compound & symmetry & method & calculated density [g/cc] & formation energy ΔEcp relative to the most competing phases [meV atom⁻¹] & atomization energy per atom [eV/atom] & total DOS at the Fermi energy [per eV per atom] \\
\hline
orthorhombic CaZnSn2 & Cmc21 & DFT (r2SCAN) & 5.33 & 93 & 2.87 & 0.25 \\